r²SCAN+D3(BJ) predicts that AlP2N3 in P-3m1 has a density of 3.020 g/cm³, a mean distance to the nearest neighbour of 1.796 Å, a lattice constant a of 3.094 Å, a lattice constant c of 17.36 Å and a mean distance from the P site to its 3 nearest neighbours of 1.800 Å.
Measurements on LaNbO4 (monoclinic, C2/c) find a density of 5.906 g/cm³ (powder, X-ray density, XRD unit cell). HSE06 gives scheelite LaNbO₄ a density of 5.817 g/cm³, a mean distance to the nearest neighbour of 1.963 Å, a lattice constant a of 5.391 Å, a lattice constant c of 11.62 Å and a mean distance from the Nb site to its 4 nearest neighbours of 1.855 Å.